Simulation summary

Cd5S6Zn (P3m1, #156), (0001) biaxial strain, ε = -0.5% by HSE06 hybrid DFT => computed energy gap 2.3 eV
lead selenide, 2D sheet by HSE06@PBE => computed energy gap 1.6 eV
molybdenum diselenide, 2D sheet, strained -1% along both in-plane axes by GFN1-xTB (tight binding) => computed energy gap 1.4 eV
AlBInN3 (P3m1, #156), at the lattice parameters of GaAlBN3 by AM05 => computed energy gap 1.5 eV
ordered Sc0.25In0.5Al0.25N (P3m1, #156) by PBEsol0 => computed energy gap 2.6 eV
As2In3Sb (P2/m, #10) by LDA (VWN) => computed energy gap 0.0 eV
silica (Ima2, #46) by HSE06@PBE => computed energy gap 7.4 eV; vs experiment: SiO2 (quartz, P3121): band gap = 9.0 eV (approximate)
Na2NbAsO6 (R32) by revPBE => computed energy gap 1.9 eV